We ran r2SCANh on W₈Ca₇CsO₃₁F in #1 and found that its crystallographic density Dx is 6.08 g cm⁻³ and its energy relative to competing phases is 51 meV atom⁻¹. When MnNi2Pt3 in P-3m1 is calculated with r2SCAN meta-GGA (remark: the magnetic order is undecided), the largest local moment is 3.99 μB, the spontaneous magnetization is 0.00 T, the absolute DOS spin polarization at EF is 0.00 % and the min(E_non-FM) − EFM is -2 meV per magnetic atom. We ran r2SCAN+rVV10 on the neutral point defect Vac_Te in Cd₄Ca₇Sb₄Te₅ in #166 (μ_Te at the Te-rich limit) and found that its defect formation energy is 4.6 eV. We ran r2SCAN meta-GGA on KInSe₂ (potassium indium selenide) in #140 and found that its bulk modulus is 24 GPa. When PbPtTe (lead platinum telluride) in #198 is calculated with GGA-PBEsol, the bulk modulus is 96 GPa. When Li₅CuS₃ (lithium copper sulfide) in #15 is calculated with HSE06 hybrid DFT, the net magnetization is 0.0 μB per atom. We ran r2SCAN+rVV10 on CdSnF6 in Pn-3 and found that its net magnetization is 0.0 μB per atom. When Zr5N6 in R-3m is calculated with r2SCAN meta-GGA, the computed band gap is 0.0 eV. We ran r2SCAN meta-GGA on the (001) Sc₇O₆N₂ surface in #2 and found that its electron work function is 2.4 eV. When the neutral point defect Vac_Pt in Pt₃Al intermetallic in #221 is calculated with r2SCAN with the RPA's correction, the formation energy of a neutral Pt vacancy including the random phase approximation correction is 1.85 eV. We ran r2SCAN meta-GGA on Hf₆RhGa₂ intermetallic in #189 and found that its formation energy from the elements is -0.5 eV per atom. When MgZnSe₂ (magnesium zinc selenide) in #33 is calculated with r2SCAN+rVV10, the shear modulus is 21 GPa and the Young's modulus (Y) is 57 GPa. We ran r2SCAN+rVV10 on GaZrTe₃ (gallium zirconium telluride) in #148 and found that its crystallographic density Dx is 5.85 g cm⁻³, its energy relative to competing phases is 85 meV atom⁻¹ and its cohesive energy Ec is 4.00 eV per atom. When Li2SiSe3 in Cmc21 is calculated with r2SCAN+rVV10, the formation energy from the elements is -1.0 eV per atom. When the (001) facet of Ni₄H₃ (nickel hydride) in #139 is calculated with r2SCAN meta-GGA, the surface formation energy is 1.7 J/m^2. We ran r2SCAN meta-GGA on Tl₂WO₆ (thallium tungsten oxide) in #13 and found that its volume is 13 A^3/atom. When interstitial Na in Ba2HfTiO6 in Fm-3m is calculated with r2SCAN, against HSE06's band edges, the EC − ED is 0.30 eV and the distance of the deepest charge transition level from the closer band edge is 0.30 eV. We ran r2SCAN+rVV10, against HSE06's band edges on interstitial H in Cu3PSeS3 in Pmn21 and found that its EC − ED is 1.07 eV, its energy of the defect's acceptor level (E_VBM = 0) is 0.81 eV and its distance of the deepest charge transition level from the closer band edge is 0.81 eV. We ran r2SCAN meta-GGA on the (001) facet of Fe₈AuAl intermetallic in #51 (slab: large) and found that its r2SCAN-calculated fluorine adsorption energy ΔE_F is 0.56 eV. When In₄AsP₃ in #121 is calculated with r2SCAN+rVV10, the net magnetization is 0.0 μB per atom. We ran r2SCAN+rVV10 on NaSr₂Hf₄Zn₁₂ intermetallic in #160 and found that its area-averaged γ of the equilibrium crystal shape (ECS) is 0.63 J/m^2, its surface area fraction of the dominant form on the equilibrium crystal shape is 72 %, its flatness of the Wulff polyhedron is 4.68, its elongation of the equilibrium crystal habit is 1, its Wadell sphericity of the Wulff polyhedron is 0.63 and its formation energy of a 5-nanometer particle is -0.090 eV per atom. When GeSeS in P-1 is calculated with r2SCAN+D4, the formation energy from the elements is -0.3 eV per atom. We ran r2SCAN meta-GGA on YZrNi₂ intermetallic in #11 and found that its bulk modulus is 106 GPa. We ran r2SCAN meta-GGA on CaCuAu intermetallic in #62 and found that its crystallographic density Dx is 8.29 g cm⁻³, its cohesive energy Ec is 3.65 eV per atom and its N(EF) is 0.321 per eV per atom.